First-principles data

At the TM level, Ti2ZrMoS8 (titanium zirconium molybdenum sulfide) [No. 10] shows a magnetic moment of 0.11 μB per atom. According to DFT (LDA), MnCdAl2 intermetallic [No. 139] (remark: not the ground state) has a magnetic moment of 0.26 μB per atom. According to DFT-PBEsol, MnCu3Fe6Al6 intermetallic [No. 5] (ε_biax = +1% in the (010) plane, all other strains zero) has a magnetic moment of 0.20 μB per atom. According to MS-B86bl, MgIr2CoC (magnesium iridium cobalt carbide) [No. 123] has a magnetic moment of 0.31 μB per atom.